Simulation summary

When an O atom (neighbours Zn at 1.93 Å (which has 4 O), Zn at 1.95 Å (4 O), Zn at 1.98 Å (4 O), In at 2.29 Å (6 O)) in amorphous In-Zn oxide (In:Zn = 1:1) (defect-free, quenched sample 5, 1 eV broadening, energy scale calibrated to ZnO's measured peak) is calculated with LAK with a full core hole on r²SCAN geometries (remark: such values missed their lab check; a learned potential made the glass), the O K-edge absorption threshold (taken at a cross-section of 0.25 Mb) is 531.59 eV, the center of mass of the O K-edge XAS spectrum between 528 and 548 eV is 538.68 eV, the oxygen K-edge absorption peak energy (1st of 4 peaks) is 534.1 eV, the energy position of oxygen K-edge XANES peak 2 of 4 is 537.0 eV, the energy position of peak 3 of 4 in the O K-edge absorption spectrum is 542.2 eV and the energy of the 4th of 4 peaks in the oxygen K-edge X-ray absorption spectrum is 545.4 eV.
When polar orthorhombic (Pca21) Hf0.5Zr0.5O2 with Y on 12.5% of the cation sites and W on 6.25% of the cation sites (stress-free, one quasi-random Hf13Zr13Y4W2O64 cell, uniform polarization reversal with oxygen crossing the cation planes, through Pbcm) is calculated with r²SCAN+rVV10, the volume per cation site (TS) is 33.19 Å3 and the computed bandgap energy (at the transition state) is 2.55 eV.
When Cl at a vacancy trap on the Ru sublattice of RuTi (Pm-3m) (Cl with 4 Ti and 1 Ru neighbors, including Ru vacancy formation, chemical potentials from gaseous Cl2 for Cl and the pure element for Ru) is calculated with RPBE on rescaled r²SCAN geometries (remark: not checked against measurements), the solution energy E_sol excluding zero-point energy is 3.37 eV and the E_sol incl. r2SCAN ZPE is 3.40 eV.
We ran DFT-r2SCAN on an O atom (bonded to 2 In and 1 Zn; to 3 In and 1 Zn without the defect; 2.86 Å from the defect) at an O vacancy (charge +2; the missing O was bonded to 3 In; nearest metals In at 2.0 Å, In at 2.3 Å, Zn at 3.3 Å, In at 3.3 Å and In at 3.6 Å) in indium zinc oxide (amorphous, 2 In per 1 Zn) (remark: such values missed their lab check; a learned potential made the glass; the structure isn't a minimum in HSE06; includes a lasting rearrangement of the glass; the sign means little, as η is near 1) and found that its ¹⁷O quadrupole coupling C_Q (eQV_zz/h) is 3.46 MHz and its η (EFG) is 0.96.